The La_Zr-Hf_Zr complex in monoclinic zirconia (charge 0, spin 1/2, about C1 symmetry, nucleus: Zr with 7 O at 2.04 to 2.25 Å, 3.19 Å from the atom with the most spin) was studied in r2SCAN on HSE06 geometries (remark: a lower, rearranged state exists), where its quadrupole interaction constant eQV_zz/h for zirconium-91 equals -21.8 MHz and its net spin within the atom's Voronoi cell equals -0.004 electrons.